Calculated properties

Li₂Ba₂SbBi (space group P6̄m2, no. 187) by SG4 (remark: doubtful) -> static dielectric constant 28.2
palmierite-type barium orthovanadate, -1.5% biaxial strain in the (0001) plane, other dimensions held by DFT-r2SCAN -> static dielectric constant 16.6; vs experimental value: unstrained Ba3V2O8 (R-3m): static permittivity 13 (ceramic, at microwave frequency)
ordered Mg₀.₅Cd₀.₂₅Zn₀.₂₅Te (space group Cm, no. 8), -1.5% uniaxial strain along [010] by DFT-PBEsol -> static dielectric constant 9.5
Y₃Se₂SF₃ (space group R32, no. 155) by DFT-PBEsol -> static dielectric constant 17.8
AgInCl4 (space group I-4), at 3 GPa by DFT-PBEsol -> static dielectric constant 6.4
BePb3STe3 (space group R3m) by DFT-PBEsol (remark: doubtful) -> static dielectric constant 18.6
AgKO₂ (space group C2/c, no. 15) by r2SCAN+D3(BJ) -> static dielectric constant 6.1
RbSbO₂ (space group C2/c, no. 15) by r2SCAN+D3(BJ) -> static dielectric constant 9.1
ordered Mg₀.₃₇₅Zn₀.₆₂₅S₀.₈₇₅Se₀.₁₂₅ (space group P3m1, no. 156) by DFT-PBEsol -> static dielectric constant 8.3
Cs2SeS2 (space group Cmc21) by DFT-PBEsol (remark: doubtful) -> static dielectric constant 8.4
KLiZnO2 (space group P3m1) by DFT-PBEsol -> static dielectric constant 9.6
CaHP (space group Pnma) by r2SCAN+D4 (remark: doubtful) -> static dielectric constant 13.0
Pd₂TiO₆ (space group P3̄1m, no. 162) by DFT-PBEsol (remark: doubtful) -> static dielectric constant 38.1
AcKSe2 (space group R-3m) by DFT-r2SCAN -> static dielectric constant 10.9
TaYN₂O (space group Ima2, no. 46) by DFT-PBEsol -> static dielectric constant 145.5
Ca₂SrP₂ (space group P3̄m1, no. 164) by DFT-PBEsol -> static dielectric constant 14.6
Ga2AlBP4 (space group Amm2), -4.5% uniaxial strain along [010] by DFT-PBEsol (remark: doubtful) -> static dielectric constant 12.2
Ca2OBrI (space group C2/m) by DFT-r2SCAN -> static dielectric constant 7.3
PbCaAg₂Cl₆ (space group R3, no. 146) by DFT-PBEsol -> static dielectric constant 11.3
Ga5AlP2As4 (space group R3) by GAM (remark: doubtful) -> static dielectric constant 13.6
Zr₂N₂O (space group I4/mmm, no. 139) by DFT-PBEsol -> static dielectric constant 14.9
ordered Ba₂.₅Sr₀.₅BPO₃ (space group P6̄m2, no. 187) by DFT-r2SCAN -> static dielectric constant 14.3
γ-TaNO by DFT-r2SCAN -> static dielectric constant 34.4
AlTaO₄ (aluminium tantalate) (space group F4̄3m, no. 216), on the lattice of GaTaO4 by r2SCAN+D3(BJ)-ATM -> static dielectric constant 3.6
ordered Zn₀.₅Cd₀.₅Br₂ (space group P222₁, no. 17) by DFT-r2SCAN -> static dielectric constant 5.9
Na2SrSiO4 (space group I-42m) by DFT-PBEsol -> static dielectric constant 19.6
Bi₂Ba₂O₅ (space group P2₁/c, no. 14) by r2SCAN+D4 -> static dielectric constant 39.7
B-tantalum(V) oxide, -1.5% biaxial strain in the (001) plane by DFT-PBEsol -> static dielectric constant 30.1; vs experimental value: unstrained Ta2O5 (amorphous): static permittivity 25
ilmenite-type calcium metaplumbate (space group R3̄, no. 148) by DFT-PBEsol -> static dielectric constant 13.2
Cs3HF2 (space group P-3m1) by DFT-PBEsol -> static dielectric constant 9.9
Ca₂SrBa₃S₆ (space group Cm, no. 8) by DFT-PBEsol -> static dielectric constant 13.6
ordered Ga₀.₇₅Al₀.₂₅P₀.₅As₀.₅ (space group R3m, no. 160), +3% biaxial strain in the (11-20) plane, other dimensions held by DFT-PBEsol (remark: doubtful) -> static dielectric constant 14.5